TASK run on interstitial H near the interface of amorphous Al2O3 on β-Ga2O3(-201), 0.0 Å into the β-Ga2O3 from interface 2, bonded to 1 O at charge +1, bonded to 1 Ga at charge -1 (remark: one site in one model; a metastable level in HSE06; the H stays a proton, with its electrons on the stack's own atoms; its depth differs with its charge; the same calculation in HSE06 missed its lab check) finished: (0/-1) charge transition level above the VBM of β-Ga2O3 = 1.88 eV